Simulation summary

According to HSE, Ag<sub>4</sub>Ge<sub>2</sub>TeS<sub>5</sub> (Cm) has a cell volume per atom of 24 Å^3/atom.
According to PET-MAD-S 1.6 (machine-learned potential), RbSnAs (P3m1) has a single-crystal elastic constant C44 of 17.21 GPa, a ν<sub>H</sub> of 0.254, an aggregate compressional wave velocity V<sub>P</sub> of 3.263 km/s, a transverse wave speed c<sub>T</sub> in a polycrystalline solid of 1.873 km/s and a Θ<sub>D</sub> (elastic) of 192.2 K.
At the DFT-LDA level, HfNb2S6 (P-31m) (remark: without LO-TO splitting) shows a top zone-centre optical mode of 377 1/cm.
At the r²SCAN level, YAu2Sn (I4/mmm) shows a phonon-induced electrical resistivity parallel to the basal plane at 300 K of 21.00 micro-ohm cm, a phonon-limited electrical resistivity ρ<sub>c</sub> at 300 K of 21.00 micro-ohm cm, an e-ph coupling constant of 0.756 and a conduction-electron mean free path at 300 K of 5.830 nm.
According to r2SCAN+D3(BJ)-ATM, Sc2ZrIn (P4/mmm) (+2% biaxial strain in the (001) plane, other dimensions held) has a density of electronic states g(E) within roughly 0.2 eV on either side of the Fermi level of 0.883 states/eV per atom, a mean magnitude of the group velocity on the Fermi surface of 3.287 10⁵ m/s, an E<sub>strained</sub> − E<sub>unstrained</sub> of 9.250 meV atom⁻¹ and an average in-plane stress (σ<sub>xx</sub> + σ<sub>yy</sub>)/2 (tensile > 0) of 3.118 GPa.
At the r²SCAN level, Sc<sub>3</sub>HfAl<sub>2</sub>C<sub>2</sub> (P3m1) (in the Sc<sub>3</sub>HfSn<sub>2</sub>C<sub>2</sub> lattice) shows a mean nearest-neighbor separation of 2.489 Å and a mean distance d<sub>avg</sub> of the 12 nearest atoms from the Al site of 3.240 Å.
According to MACE-MPA-0 (machine-learned potential), Ga<sub>4</sub>CN<sub>2</sub>O (I-42m) has a formation energy from the elements of -0.5 eV/atom.
According to HSE, MgLu3N (Pm-3m) has an incompressibility of 85 GPa.
According to MS0, Hf<sub>2</sub>NbIn (Cmmm) has a density of electronic states g(E) within roughly 0.4 eV on either side of the Fermi level of 0.933 states/eV per atom.
According to GGA-PBEsol, LuAg2 (I4/mmm) has a lowest optical phonon frequency at Γ (imaginary shown as negative) of 119.5 1/cm, a phonon-induced electrical resistivity parallel to the basal plane at 300 K of 7.340 micro-ohm cm, a phonon-limited electrical resistivity ρ<sub>c</sub> at 300 K of 7.604 micro-ohm cm, an e-ph coupling constant of 0.146 and a conduction-electron mean free path at 300 K of 22.97 nm.
According to r²SCAN, Al<sub>4</sub>As<sub>3</sub>Sb (P-4m2) has a reciprocal of the direction-averaged inverse hole effective mass of 0.260 m0.
At the HSE level, Hf3C2N (I4/mmm) (remark: without LO-TO splitting) shows a top zone-centre optical mode of 646 1/cm.